DFT results

Formula & Symmetry & System & Theory & Remark & Result \\
\hline
Cd2MgSeTe2 & Cm, No. 8 & - & r²SCAN & without LO-TO splitting & highest Γ-point phonon frequency 280 1/cm \\
Ga2In3P2Sb3 & C2, No. 5 & (010) biaxial strain, ε = -0.8% & r²SCAN & - & strain energy Es 0.988 meV atom⁻¹; average in-plane stress (tensile positive) -0.701 GPa \\
Ca4BaTe5 & I4/mmm & - & PET-OMAD-S (machine-learned potential) & - & enthalpy of formation -1.63 eV atom⁻¹ \\
PPd2SiSr & I4mm, No. 107 & - & PET-OMAD-S (machine-learned potential) & without LO-TO splitting & highest Γ-point phonon frequency 357 1/cm \\
CoMnP4 & P2/m, No. 10 & cell parameters taken from MnRuP4 & AM05 & - & net magnetic moment μ 0.13 Bohr magnetons per atom \\
Cs5CuO2Te & P4/mmm, No. 123 & - & GAM & - & compression modulus 16 GPa \\
AgCaMgY & F-43m, No. 216 & +3.6% uniaxial strain parallel to [110] & optB88-vdW & - & average volume per atom 25.9 Å³ per atom \\
1T-Te2Zr & - & +3% uniaxial strain parallel to [11-20] & BEEF-vdW & - & lowest optical-branch frequency at the BZ center (negative for an imaginary mode) 92.63 1/cm \\
RuTa3 & Immm, No. 71 & - & HSE06 & - & DOS within ~0.2 eV of EF 0.376 states/eV per atom; Fermi-surface average of vF 6.266 10⁵ m/s \\
AuGa2La & R-3m, No. 166 & - & vdW-DF2 & - & enthalpy of formation -0.58 eV atom⁻¹ \\
Ca2Ag3 & Immm & - & r²SCAN & - & DOS within ~0.2 eV of EF 0.457 states/eV per atom; Drude plasma energy ħω_p averaged over directions 5.363 eV; (ρλ)_avg over directions 13.50 10⁻¹⁶ Ω m² \\
Cu2NiI4 & I-42m & - & WC & - & net magnetic moment μ 0.00 Bohr magnetons per atom \\